Calculated properties

optB86b-vdW gives Vac(Si) (q = 0) (next to 1 Si and 3 Sn) in Si3Ge2Sn (space group P3m1, No. 156) (24-atom cell) a calculated occupied-unoccupied gap of 0.000 eV. PBEsol+D3(BJ) predicts that As(In) (q = 0) in CuPt-type InGaAs2 (28-atom cell) has a calculated occupied-unoccupied gap of 0.000 eV.